DFT results

HSE06 (partly with r2SCAN force constants) + T-matrix run on 3C-SiC in F-43m, cubic, manganese at the carbon position, net charge +2 e, 3 unpaired e⁻, Mn relaxed off-site as in an interstitial-vacancy complex (remark: not checked against measurements; the defect's scattering is probably a little low; a weak resonance can come from the cell's size; leaves out scattering by the defect's spin or reorientation; from a small supercell, whose images affect the defect strongly) finished: resonant frequency of phonon–defect scattering = 4.1 THz